First-principles data

ScAl3N4 (Cm) was studied in r²SCAN, where its shear modulus equals 90 GPa and its Young's modulus equals 233 GPa. Within r²SCAN, DyThNi4 (F-43m, #216) is found to have a density of 11.28 g/cm³, an energy above competing phases of 53 meV/atom and a states at Fermi level of 0.67 per eV per atom. Within r²SCAN, the (010) surface of Mn2Pd3 (Cmcm) is found to have a surface energy of 1.74 J/m2. Fe8Co2Ga (C2/m, #12) was studied in r²SCAN, where its shear modulus equals 88 GPa and its Young's modulus equals 225 GPa. Within derived from diffusion Monte Carlo on cohesion (with LDA's fixed nodes) and from the RPA on formation and cohesion (on r²SCAN's orbitals), MgSb2O6 (P42/mnm) is found to have a shortfall of the RPA's cohesive energy of 0.31 eV per atom. Within HSE, CuMn2V3(PO4)6 (P1) is found to have a volume of 12.0 Å³/atom. MgAl10O16 (R3m, #160) was studied in an optimally tuned hybrid (PBE-based), where its tuned share of exact exchange at short range equals 36.9 % and its spread of the Wannier function that it's tuned on equals 0.82 Å². the ScCu2 (112) surface (I4/mmm, #139) was studied in r²SCAN, where its work function equals 3.05 eV.